Computed values

Formula, Space group, experiment, Functional, Bulk modulus [GPa]
4Ha-niobium diselenide, -, NbSe2 (P63/mmc): bulk modulus 41 GPa, r²SCAN+rVV10, 45
Cu2La3, I4/mmm, -, r²SCAN, 41
Ba2NiSi3, P-62m, -, r²SCAN, 53
In4IrLa, Pmma, -, r²SCAN, 84
CdZr, P4/nmm, -, r²SCAN, 87
LiPdAg3, C2/c, -, r²SCAN+rVV10, 101
Gd2NBr2, P-3m1, -, r²SCAN+rVV10, 41
Ni47PtCu16, I4/mmm, -, r²SCAN, 206
aluminum diboride, P6/mmm, bulk modulus 170 GPa, PBEsol, 191
AgPSe, Pnma, -, r²SCAN+rVV10, 56
Mg5Zn6, P3m1, -, r²SCAN, 63
CaRh2Si, Pnma, -, r²SCAN, 130
CeNi4Zn, P-6m2, -, r²SCAN+rVV10, 151
ordered Mg2In2.5Ga0.5, P-1, -, r²SCAN+rVV10, 50
FeSbTe, P2_1/c, -, r²SCAN, 71
Hf2YB6, P6/mmm, -, r²SCAN, 224
TiScN2, I4_1/amd, -, r²SCAN, 253
Ir2SbO6, C2/m, -, r²SCAN+rVV10, 229
Cr4V3, R3m, -, PBEsol, 245
IrZrLa, P4/nmm, -, r²SCAN, 99
RaRuO3, Pm-3m, -, r²SCAN, 163
CdCu2Zr, Fm-3m, -, r²SCAN, 127
InMgAgSe3, C222_1, -, r²SCAN+rVV10, 52
Ca3LaCr2Ti2O12, P1, -, r²SCAN+U, 190
dititanium carbide, P4_2/mnm, -, r²SCAN, 194
Tb4GaS3, Pm-3m, -, r²SCAN, 88
GaMgAgTe3, C222, -, r²SCAN+rVV10, 45
Ga7Sr8, P2_13, -, r²SCAN, 31
Mo7PtSe16, P1, -, r²SCAN+rVV10, 46
SrLa3Ru, Pm-3m, -, r²SCAN, 37
Bi2AgPm, P4/nmm, -, r²SCAN+rVV10, 66
Cu3PdLi3, P6_3/m, -, r²SCAN, 71